* cubic boron monophosphide, cobalt at an interstitial site, charge +1, 2 unpaired electrons, no free-carrier scattering, 1e20 defects/cm³: PBEsol (partly with r2SCAN force constants) + T-matrix and Boltzmann transport (remark: the same calculation in r2SCAN missed its lab check on dopants that give free carriers; leaves out scattering by the defect's spin or reorientation; from a small supercell, whose images affect the defect strongly) lattice thermal conductivity at 300 K (with only the defect's force-constant change, as if it had no mass) 338 W/(m K)
* clean GaP(001)-2×4 with mixed dimers, reaction Si2H6(g) → SiH3* + SiH3* (dissociative adsorption; SiH3 goes to the Ga atom and SiH3 to the P atom) at the two atoms of one dimer (bare Ga and bare P), 2.36 nm² cell: r2SCAN+rVV10 (remark: the path's product lies well above the lowest; charges from the smooth valence density) total Bader charge of the atoms that came from the gas (with the products adsorbed) 0.15 e
* monoclinic ZrO2 [P21/c], N on O's site next to Ta on Zr's site, charge +1, spin 1/2, on the O site with 3 Zr at a mean 2.09 Å, about C1 symmetry, nucleus: Zr with 6 O at 2.06 to 2.25 Å and 1 N at 2.18 Å, 2.18 Å from the atom with the most spin: PBEsol on HSE06 geometries (remark: hardly checked against measurements for such a metal; this charge is never the stable one; the isotropic part is numerically unsure by about 3 MHz; the isotropic part lacks core polarization) isotropic ⁹¹Zr hyperfine coupling a 9.93 MHz
* amorphous ternary oxide containing indium and gallium in a mole ratio of 1 to 2, In atom (bonded to 5 O; 3.95 Å from the defect) at an O vacancy (charge +2; the missing O was bonded to 2 In and 2 Ga; nearest metals In at 2.0 Å, Ga at 2.3 Å, Ga at 2.4 Å, In at 2.5 Å and In at 3.5 Å): HSE06 on r2SCAN geometries (remark: such values missed their lab check, which had only other elements; a learned potential made the glass) quadrupole coupling C_Q of ¹¹⁵In 267 MHz
* Si(111), with one H on each top Si atom, then modified (added HCl: 0.9 per nm²), recoil ejection of H from the surface, kick along the outward normal to the H atom, which has 1 H-Si bond to the surface and is outermost, 1.15 nm² cell at 0 K: r2SCAN (remark: this method missed its lab check on differences between elements' cohesive energies) frozen-atom removal energy (to take neutral H far away with every atom frozen) 3.46 eV
* substitutional O on the N site at the 180° domain wall lying in the (11-20) plane of wurtzite GaN, the armchair inversion boundary, charge +1, one defect per 114 Å² of wall: r2SCAN+rVV10 (remark: not checked against measurements; uncorrected for its images' field, which can attract the wall) binding energy to the wall (positive if they attract) 0.168 eV, size of its energy difference between the two domains 0.000 eV
* InGaZnO4 in a low-density amorphous state at 4.75 g/cm³, O atom (bonded to 1 In, 1 Ga and 1 Zn; 3.30 Å from the defect) at two interstitial H from a split H2 (charge 0; as one H on metal and a hydroxyl; the metals nearest to either H are Zn at 1.9 Å, In at 1.9 Å, Ga at 2.4 Å, In at 2.5 Å and Zn at 3.2 Å): LAK on r2SCAN geometries (remark: such values missed their lab check; a learned potential made the glass) quadrupole coupling C_Q of ¹⁷O 4.12 MHz
* Pd2Al3 [P-3m1], D513 structure, in shear on (11-20) along [0001], other stresses relaxed: r2SCAN (remark: the indices depend on the axes' setting, which may be turned 180° about c from the usual one) stiffness of the softest long-wavelength acoustic wave (at 17.5% shear strain) 8.2 GPa
* 4H-carborundum [P63mc], boron dopant on a silicon site next to a chlorine dopant on a carbon site, 4H polytype, charge +1, spin 1/2, on the hexagonal site of C and the quasi-cubic site of Si, about C1 symmetry, nucleus: Si with 4 C at 1.89 to 1.91 Å and 1 Si at 2.64 Å, 2.64 Å from the atom with the most spin: HSE06 (remark: the isotropic part lacks core polarization) principal ²⁹Si hyperfine value (smallest in size) -0.47 MHz, principal ²⁹Si hyperfine value (middle in size) -0.77 MHz, principal ²⁹Si hyperfine value (largest in size) -5.00 MHz
* bixbyite yttrium sesquioxide, calcium dopant on an yttrium site next to a germanium dopant on an yttrium site, charge +2, spin 1, on the Y site with 6 O at a mean 2.28 Å and the Y site with 6 O at a mean 2.28 Å, about C1 symmetry, nucleus: O with 1 Ge at 1.78 Å, 2 Y at 2.46 to 2.64 Å and 1 Ca at 2.68 Å, 3.08 Å from the atom with the most spin: HSE06 principal ¹⁷O hyperfine value (smallest in size) -1.14 MHz, principal ¹⁷O hyperfine value (middle in size) 2.41 MHz, principal ¹⁷O hyperfine value (largest in size) -11.7 MHz, core-polarization part of the isotropic ¹⁷O hyperfine coupling 4.65 MHz
* gallium(III) antimonide (GaSb), hydrogen at an interstitial site, charge +1, no free-carrier scattering, 1e20 defects/cm³: PBEsol (partly with r2SCAN force constants) + T-matrix and Boltzmann transport (remark: the same calculation in r2SCAN missed its lab check on dopants that give free carriers; the defect's scattering is probably a little low; the host's gap nearly or wholly closes in this functional; rough, as an atom is too loosely held to be harmonic) lattice thermal conductivity at 300 K (free paths limited by boundaries to 20 nm) 3.49 W/(m K), lattice thermal conductivity at 300 K (free paths limited by boundaries to 100 nm) 6.80 W/(m K), lattice thermal conductivity at 300 K (free paths limited by boundaries to 1000 nm) 11.9 W/(m K)
* SiClN(CH3)2* → N(CH3)2* + SiCl* on HfSi(210) (Si-term., b < c < a): rev-vdW-DF2 (remark: not checked against measurements) reaction energy (each species adsorbed separately) 0.46 eV
* gaseous Hf(OMe)4(SMe2), name: (dimethyl sulfide)tetramethoxohafnium: PBE0-D3(BJ)//ωB97X-D3(BJ) (remark: not checked against measurements) vertical ionization energy 8.43 eV, adiabatic ionization energy 7.71 eV, adiabatic electron affinity (the anion is in loosely held pieces) 0.04 eV, anion vertical detachment energy (the anion is in loosely held pieces) 3.63 eV
* amorphous Al2O3 with 7.2 OH groups/nm², C atom (in a molecule with no bond to the surface; bonded to 3 H and Pt; one of 3 alike) of intact adsorbed Pt(MeCp)Me3, coverage 0.90 per nm²: r2SCAN on r2SCAN+rVV10 geometries (remark: one small patch, and a learned potential made the glass; the surface is metastable, as it has a lower form) Bader charge of C (ground state) -0.06 e, Bader charge of C (with the core hole, counting its charge) -1.04 e, adsorbate's gain of Bader electrons with the core hole (which overstates the charge transfer) 0.05, range of the initial-state C 1s shifts over the like atoms (highest less lowest) 0.20 eV
* bixbyite diindium trioxide, titanium dopant on an indium site next to the oxygen vacancy, on the In site with 6 O neighbours at a mean 2.19 Å, net spin 1 μB at charge +2 and 0 μB at charge +1, in a metastable form at charge +1: DD-r2SCAN (remark: a lower state was found; one charge is never the lowest (negative U); the pair isn't bound at some charges; the host also self-traps holes; such values missed their lab check) emission width at 0 K (hole capture at charge +1) 0.40 eV
* α-cristobalite SiO2(101) with 4.9 single silanols per nm², band of the O-H stretch of weakly hydrogen-bonded OH bonded to Si (the 3rd highest in wavenumber of 3 such; one mode per cell) at the reacting site after the step O-H* + HfI4 → O-HfI3* + HI, 1.6 nm² cell: r2SCAN+rVV10 (remark: not checked against measurements; the product may have lower forms) infrared intensity (per cell, field normal to the surface) 120 km/mol
* sublimation 1/2 Al2(NHtBu)2(NMe2)4(s) → AlC8H22N3(g), molecular crystal, space group P21/c, 2 formula units per primitive cell: rev-vdW-DF2 (remark: this method missed its lab check on differences between like compounds; this functional's sublimation energies depend on the pseudopotentials) sublimation enthalpy at 298 K 183.4 kJ/mol
* aqueous conversion of [Cu(C2H4NO2)3]⁻ (distorted square pyramidal, doublet, ligand bound by 3 amine N and 2 carboxyl O) to [Cu(C2H4NO2)3(H2O)]⁻ (square pyramidal, doublet, ligand bound by 3 amine N and 1 carboxyl O), balanced by liquid water; ligand, in any protonation state: glycinate: r2SCAN-D4/SMD//B3LYP-D4 with no outer waters (remark: not checked against measurements) standard Gibbs energy change at 25 °C 15.8 kJ/mol
* H-terminated Si0.5Ge0.5(100)-(2×1) with one H per dimer atom, etch step (*Ge)2(*SiH)Ge• + SF4(g) → (*Ge)2(*SiH)GeF + SF3(g) (the dangling bond taking F from SF4), 1.22 nm² cell: HSE06-D3(BJ)//r2SCAN+rVV10 (remark: not checked against measurements; its electronic state is in doubt; one random arrangement of the alloy) reaction energy (from the separated reactants to the adsorbed products, before desorption) -0.90 eV
* amorphous ternary oxide containing gallium and zinc in a mole ratio of 5 to 1, Zn atom (bonded to 4 O; 3.53 Å from the defect) at an O vacancy holding two H (charge 0; as two H on metals; the missing O was bonded to 3 Ga; nearest metals Ga at 1.7 Å, Ga at 1.9 Å, Ga at 2.3 Å, Ga at 3.3 Å and Ga at 3.4 Å): LAK on r2SCAN geometries (remark: such values missed their lab check; a learned potential made the glass) quadrupole coupling C_Q of ⁶⁷Zn 14.2 MHz
* amorphous GeSe2 with one added Ir atom, charge +2, Fermi level at mid-gap, mean over cells' lowest sites: PBEsol on r2SCAN geometries (remark: not checked against measurements; a learned potential made the glass; the guest binds to a flaw of the glass in some cells) solution energy (against bulk Ir) 0.37 eV, solution energy (against a free Ir atom) -8.01 eV
* reaction Ti(N(CH3)2)2Cl2* → Ti(N(CH3)2)Cl2* + N(CH3)2* on Si-terminated C49-TiSi2(021) (axes a < c < b): optB88-vdW//rev-vdW-DF2 (remark: the same calculation in rev-vdW-DF2 missed its lab check) activation barrier from the adsorbed reactant 0.38 eV, energy of the transition state relative to the gas-phase reactant -1.28 eV
* Al2O3/GaN(0001) stack, O atom (bonded to 4 Ga at 1.97 to 2.19 Å; 0.1 Å from the defect's centre; 1.5 Å into the GaN from the interface at the Ga face (0001) of GaN) at an N vacancy (charge +1; 1.5 Å into the GaN from the interface at the Ga face (0001) of GaN) in a stack: r2SCAN ΔSCF on HSE06 geometries (remark: atoms' shifts narrowly missed their lab check; one small model of the interface; the glass has partly ordered; includes a wider rearrangement of the stack; atoms move off their sites; includes this model's interface dipole) core-level O 1s binding-energy shift (relative to the mean line inside the amorphous Al2O3 without the defect) 0.21 eV
* hydroxylated monoclinic HfO2(-111), with 2.3 terminal OH and 2.3 bridging OH per nm², Cr atom (in C5CrO5; bonded to 5 C, and to O of the surface) of the adsorbed product of the step Cr(CO)6 → Cr(CO)5* + CO, coverage 0.76 per nm²: PBEsol ΔSCF on r2SCAN+rVV10 geometries (remark: its lab check passed, but had no case like this; its calibration, in a metal, may not carry over; the product may have lower forms; less sure for a transition metal in a compound) core-level Cr 2p3/2 binding energy (from the vacuum level of the adsorbate-free surface, calibrated to one measured line) 580.31 eV
* hydrogen-terminated germanium (100)-(2×1) with one hydrogen atom at each end of every dimer, band of the C-H stretch of CH2 bonded to C and N (the lower in wavenumber of 2 such; one mode per cell) at the reacting site after the step Ge-H* + Hf(NEtMe)4 → Ge-NEtMe* + HfH(NEtMe)3, 1.3 nm² cell: PBEsol (remark: the product may have lower forms) mean length of the stretching bonds 1.118 Å
* AlH2I on Al/Cu-terminated η2-CuAl(001) (axis setting b < c < a): RPBE//rev-vdW-DF2 (remark: the same calculation in rev-vdW-DF2 missed its lab check on binding energies) harmonic free energy of adsorption at 10 Pa (200 °C) -0.33 eV, harmonic free energy of adsorption at 10 Pa (300 °C) -0.06 eV, harmonic free energy of adsorption at 10 Pa (400 °C) 0.20 eV
* metal-ferroelectric-metal stack of (111)-oriented Pca2_1 HfO2 and Pd(111) electrodes at zero bias, 6 cation planes thick, fcc Pd strained to fit the film, abrupt single-domain model, polarization counted from cubic fluorite: r2SCAN+rVV10 (remark: not checked against measurements) out-of-plane polarization in the film's middle as a share of the bulk's 94 %
* (001) facet of SnF4, reaction Sn(NMe2)3* + F* + HNMe2(g) → Sn(NMe2)4* + HF(g) at a top Sn atom (originally bonded to 6 F), 1.65 nm² cell: RPBE//r2SCAN+rVV10 (remark: not checked against measurements; a state may be metastable) reaction energy of the ligand's uptake 1.18 eV
* hafnium zirconate (HfZrO4) [Cmmm], lanthanum dopant on a hafnium site, in the growth that favours it most, with chemical potentials relative to the elements of -8.08 eV for La and -9.21 eV for Hf: r2SCAN with HSE06 band edges (remark: the host itself is unstable; the chemical potentials are unsure; not checked against measurements) formation energy with Fermi level at valence band top (charge +1) 2.57 eV
* clean anatase-TiO2(101), reaction H2O → OH* + H* (dissociative adsorption), 1.16 nm² cell: transition-state theory on HSE06-D3(BJ)//r2SCAN+rVV10 (remark: r2SCAN+rVV10 missed its lab check on barriers) log10 of the rate constant of crossing the barrier in s⁻¹ (from the adsorbed state, 400 °C) 7.5
* MgZn3Se4 [P-43m], molybdenum dopant on a zinc site, an ordered alloy: r2SCAN with HSE06 band edges (remark: a further charge may be stable) highest stable charge 2 e, lowest stable charge -1 e
* beta-trisilicon tetranitride, germanium dopant on a silicon site next to a phosphorus dopant on a silicon site, net spin 1 μB at charge 0 and 0 μB at charge -1, in a metastable form at charge 0: HISS (remark: one charge is never the lowest (negative U); it has rearranged away from the named sites; one vibration describes it poorly; from an extrapolated curve; such barriers missed their lab check, and real ones can be far lower) classical capture barrier from the configuration-coordinate curves (hole capture at charge -1) 0.60 eV